Calculated properties

At the PBE level, 4H-silicon carbide (10-10) (5.4 Å film with H-terminated surfaces) shows an ionization energy of 5.11 eV.
According to revPBE, the point defect V_{Ti}[0] (next to 6 C) in Ti4C3N in R-3m (32-site supercell, all Δμ = 0 relative to the elemental phases) (remark: doubtful: it includes the strain energy of another functional's geometry) has a formation energy of 8.32 eV.
According to PBEsol, the point defect V_{P}[0] in LiLaSnP2 in Pmmm (30-atom supercell) has a density of states within about 0.4 eV of the Fermi level of 0.361 states/eV per atom.
According to MACE-MPA-0+D3(BJ) (machine-learned potential), Ag4Zn2Si2S7O in P1 has a volume of 19.4 Å³ per atom.